Simulation summary

With PET-MAD-S 1.6 (machine-learned potential), we obtain for CdZn$_2$F$_2$Br$_4$ (I4/mmm) a K$_0$ of 39 GPa.

With PBEsol, we obtain for the zirconium tantalum carbide ZrTa$_4$C$_5$ (C2/m) a K$_0$ of 321 GPa.

With PBE, we obtain for the calcium tin lead oxide Ca$_4$SnPbO$_8$ (P2/m) a K$_0$ of 110 GPa.

With PBEsol, we obtain for the yttrium scandium indium nitride YScIn$_2$N$_4$ (R$\bar{3}$m) a K$_0$ of 184 GPa.

Calculations on Zn$_2$HgS$_2$Se (Imm2) with Stillinger-Weber (force field) yield a K$_0$ of 71 GPa.

With PET-MAD-S 1.6 (machine-learned potential), we obtain for HfTiCN (P4/mmm) a K$_0$ of 258 GPa.

Calculations on Zn$_3$SeTe$_2$ (Imm2) with Stillinger-Weber (force field) yield a K$_0$ of 69 GPa.

Calculations on TaNb3PN3 (Pm) with PET-OMat-S (machine-learned potential) yield a K$_0$ of 264 GPa.

With PET-OMat-S (machine-learned potential), we obtain for the Mn-Fe-Ni compound MnFe$_2$Ni$_3$ (Pmmm) a K$_0$ of 96 GPa.

Calculations on the copper silver oxide Cu$_3$AgO$_2$ (R$\bar{3}$m) with PBEsol yield a K$_0$ of 88 GPa.

With PBE, we obtain for TiIrO4 (Cmmm) a K$_0$ of 247 GPa.

With PET-OMAD-S (machine-learned potential), we obtain for PtCu6 (C2/m) a K$_0$ of 165 GPa.

Calculations on Pb$_2$SnSi$_3$Ge$_6$ (P31m) with PBEsol yield a K$_0$ of 58 GPa.

With r²SCAN, we obtain for rock-salt NbC (Fm-3m) a K$_0$ of 313 GPa. When NbC (Fm-3m) is measured, the bulk modulus is 296 GPa.

With PET-OMAD-S (machine-learned potential), we obtain for Al$_2$Ga$_2$Sb$_3$P (P3m1) a K$_0$ of 55 GPa.

Calculations on BiSbAsPO$_{10}$ (P1) with MACE-MPA-0 (machine-learned potential) yield a K$_0$ of 59 GPa.